Within r2SCAN+rVV10, a (001)-oriented surface of ordered BaTe<sub>0.5</sub>Se<sub>2.5</sub> (Cm) (top layer Te, then BaSe<sub>2</sub>, from the bulk band edges) is found to have a valence band maximum below the vacuum level of 4.35 eV.
A (011)-oriented surface of Cs<sub>3</sub>AsSe<sub>4</sub> (Pnma) (top layer a half layer of Se, then Se) was studied in r2SCAN+rVV10, where its specific surface energy equals 0.29 J/m².
Within r2SCAN with HSE06 band edges, a Sn antisite on the Zn site (SnZn) in LiNbO3-type zinc metastannate (growth conditions giving the lowest defect formation energy) (remark: further charges may be stable) is found to have a formation energy with the Fermi level at midgap of -2.18 eV.
Within r2SCAN meta-GGA, Cu<sub>2</sub>Sc<sub>2</sub>O<sub>5</sub> (Pna2<sub>1</sub>) is found to have a computed minimum vertical gap between the valence and conduction bands of 1.41 eV.
A (001)-oriented surface of sodium hydrogen selenate (P2<sub>1</sub>/c) (top layer Na, then O) was studied in r2SCAN meta-GGA, where its surface relaxation Δz of the outer Na atoms (relative to the slab center, outward positive) equals -0.26 Å.
Ca on Al's site next to a vacancy of N in wurtzite AlN (P63mc) was studied in r2SCAN meta-GGA, where its complex binding energy (Ca<sub>Al</sub><sup>×</sup> + V<sub>N</sub><sup>••</sup> ⇌ (Ca<sub>Al</sub>–V<sub>N</sub>)<sup>••</sup>, energy released on pairing) equals 2.83 eV, its complex binding energy (Ca<sub>Al</sub><sup>×</sup> + V<sub>N</sub><sup>•</sup> ⇌ (Ca<sub>Al</sub>–V<sub>N</sub>)<sup>•</sup>, energy released on pairing) equals 2.35 eV, its complex binding energy (Ca<sub>Al</sub>′ + V<sub>N</sub><sup>•</sup> ⇌ (Ca<sub>Al</sub>–V<sub>N</sub>)<sup>×</sup>, energy released on pairing) equals 1.68 eV, its complex binding energy (Ca<sub>Al</sub>′ + V<sub>N</sub><sup>×</sup> ⇌ (Ca<sub>Al</sub>–V<sub>N</sub>)′, energy released on pairing) equals 1.28 eV and its complex binding energy (Ca<sub>Al</sub>′ + V<sub>N</sub>′ ⇌ (Ca<sub>Al</sub>–V<sub>N</sub>)′′, energy released on pairing) equals 0.84 eV.
Within r2SCAN with HSE06 band edges, interstitial H in K5Na3Mo4O16 (P1) is found to have a ZPL (h⁺ capture at q = -1) of 4.25 eV, a Franck–Condon shift for hole capture at charge -1 of 2.35 eV, an emission peak energy for radiative hole capture in charge state -1 of 1.90 eV and a luminescence band width at 300 K for capture of a hole by the defect with charge -1 of 0.87 eV.
Within r2SCAN+rVV10, BaSr3Ir (Cmc21) is found to have a layer-to-layer distance in the crystal of 7.51 Å and a d<sub>min</sub> (interlayer, atom to atom) of 4.42 Å.
Within r2SCAN+rVV10, a (001)-oriented surface of Y<sub>3</sub>AlC<sub>3</sub> (Pmma) (top layer Al, then Al and, on the other side, top layer 2 Y, then C) is found to have an average surface energy of 1.73 J/m² and an azimuthally averaged mean surface stress (tensile > 0) of 0.8 N/m.
The (001) surface of Sc2BC2 (I4/mmm) (ending in Sc over C) was studied in r2SCAN meta-GGA, where its E<sub>vac</sub> − E<sub>F</sub> equals 2.50 eV.
Within HSE06 hybrid DFT, the (100) surface of BaSr(O2)2 (C2/m) (ending in 2 O over BaSr, from the bulk band edges) is found to have a valence band maximum below the vacuum level of 5.66 eV.
A (10-11)-oriented surface of Ta<sub>5</sub>Al<sub>3</sub>C (P6<sub>3</sub>/mcm) (top layer a half layer of TaAl, then TaAl and Ta<sub>2</sub>C) was studied in r2SCAN meta-GGA, where its E<sub>vac</sub> − E<sub>F</sub> equals 4.28 eV.
Within r2SCAN meta-GGA, a (001)-oriented surface of CoPd<sub>7</sub> (I4/mmm) (top layer 2 Pd, then 2 Pd and CoPd and, on the other side, top layer 2 Pd, then CoPd) is found to have an average surface energy of 1.62 J/m² and an azimuthally averaged mean surface stress (tensile > 0) of 1.7 N/m.
The (010) surface of ThCo (Cmcm) (ending in Th over Co) was studied in r2SCAN meta-GGA, where its mean tensile surface stress (τ<sub>11</sub> + τ<sub>22</sub>)/2 equals 2.4 N/m.
Ni incorporated on the Ga sublattice (NiGa) in RbGaCr<sub>2</sub>O<sub>8</sub> (C2/m) (in equilibrium with the competing phases the host would decompose into) was studied in r2SCAN with HSE06 band edges, where its formation energy in the +1 charge state with the Fermi level at the valence band maximum equals -0.33 eV, its formation energy in the 0 charge state with the Fermi level at the valence band maximum equals 0.81 eV and its formation energy in the -1 charge state with the Fermi level at the valence band maximum equals 2.56 eV.
Within r2SCAN meta-GGA, a (001)-oriented surface of HoNiAl<sub>2</sub> (Cmcm) (top layer Al, then HoNi) is found to have an E<sub>vac</sub> − E<sub>F</sub> of 4.06 eV.